PBEsol predicts that a lone Co adatom on two epitaxial W monolayers strained to the in-plane lattice of the underlying Mo(110) (remark: not checked against measurements; functionals disagree on its spin; the added element's arrangement is assumed) has a surface migration energy by the hopping mechanism, easiest direction of 0.644 eV.
r2SCAN+rVV10 predicts that a single Na adatom on Au(100) (remark: this method missed its lab check on barriers) has a surface migration energy by the hopping mechanism, easiest direction of 0.195 eV and an energy barrier for the exchange mechanism with a surface atom of 0.746 eV.
rev-vdW-DF2 gives a single tungsten adatom on the silicon (100)-(2×1) surface with one hydrogen atom bonded to every dimer atom (remark: the same calculation in r2SCAN+rVV10 missed its lab check on barriers; the adatom is metastable, as it's lower once it enters or rearranges the surface; it may sink or react before it hops; it lies within the top layers, so is no ordinary adatom; it has partly or wholly broken a bond of the surface; assumes that the spin changes freely along the path) a surface migration energy by the hopping mechanism, easiest direction of 1.114 eV.